First-principles data

compound, space group, case, functional, surface energy [J/m2], lab value
2H-SiC, P63mc, (10-10) surface, r2SCAN, 2.60, "SiC (hexagonal, P63mc): mean surface energy 3 J/m²"
Mn2FePb3(001) surface, No. 65, -, r2SCAN, 0.69, -
TiCu3(110) surface, No. 129, -, r2SCAN, 1.81, -
GdMgPt(0001) surface, No. 189, -, r2SCAN, 1.17, -
Zr6ON2(111) surface, No. 58, -, r2SCAN, 2.01, -
BiIn2GaS6, P21/m, (30-1) surface, r2SCAN+rVV10, 0.43, -
GaAlAsP(11-20) surface, No. 160, -, r2SCAN, 0.85, -
Pd3Te4(100) surface, No. 12, -, RPBE, 0.15, -
Ag5Ga(100) surface, No. 12, -, r2SCAN+rVV10, 1.13, -
Y3GaO(110) surface, No. 63, -, r2SCAN, 1.14, -
MgNb4O10(201) surface, No. 1, -, r2SCAN, 1.15, -
Ti2TcSi6(201) surface, No. 21, -, r2SCAN, 1.79, -